Simulation summary

## cubic BiK2Cs (space group No. 225)
PBE0@PBE results
calculated smallest direct gap: 1.496 eV

## Ba (space group Im-3m)
DFT-r2SCAN results
density of electronic states g(E) within roughly 0.2 eV on either side of the Fermi level: 1.240 states/eV per atom
mean carrier speed at the Fermi energy: 3.887 10⁵ m/s
direction-averaged Drude plasma frequency: 2.893 eV
product of resistivity and electron mean free path, averaged over directions: 25.60 10⁻¹⁶ Ω m²